compound; system; method; remark; barrier height from the separately adsorbed reactants [eV]
CH₂CH(CH)O + O → CHCH(CH)O + OH reaction with all species adsorbed on Rh(100); -; r²SCAN+rVV10//rev-vdW-DF2; the same calculation in rev-vdW-DF2 missed its lab check; 1.27
reaction Ir(cod)(Cp)* + H* → Ir(cod)* + CpH* on Ir(100); cod: 1,5-cyclooctadiene; optB88-vdW//rev-vdW-DF2; "the same calculation in rev-vdW-DF2 missed its lab check; the path may rise further; only an estimate, as no saddle converged"; 0.41
reaction Ru(cymene)(tmm)* + O* → Ru(cyclo[C(CH(CH3)2)CHCHC(CH2)CHCH])(tmm)* + OH* on Ru(0001) precovered with 7.5 O per nm²; 1.59 nm² cell, cymene: p-cymene, tmm: trimethylenemethane; RPBE//rev-vdW-DF2; -; 1.65
elementary step MoCl₅(ads) + SiH₃(ads) → MoCl₄(ads) + SiH₃Cl(ads) on Mo/Si-terminated tetragonal MoSi₂(110); -; RPBE//rev-vdW-DF2; -; 0.66